Simulation summary

When Pd(Mg) in B1 magnesium monoxide (charge +1, spin 1/2, about D4h symmetry, nucleus: Mg with 6 O at 2.07 to 2.20 Å, 4.24 Å from the atom with the most spin, mean of 4 alike) is calculated with PBEsol on HSE06 geometries, the magnesium-25 quadrupole coupling constant eQV_zz/h is 4.41 MHz and the N↑ − N↓ in the atom's Voronoi cell is 0.002 electrons.